DFT results

| compound | space group | system | method | nitrogen–tungsten bond distance in the defect center [angstrom] |
|---|---|---|---|---|
| InGaZnO<sub>4</sub> | P2/m, no. 10 | N<sub>O</sub>-W<sub>In</sub> associate, Ga and Zn ordered in rows, charge +2, Cs symmetry | RPBE at r²SCAN's lattice | 1.819 |